DFT results

Q: What does TPSS give for MoCo2Pt (I4/mmm) (at p = 7.5 GPa)?
A: The magnetic moment is 0.00 μB/atom.

Q: What does HISS give for AmBi (R-3m)?
A: The magnetic moment is 0.00 μB/atom.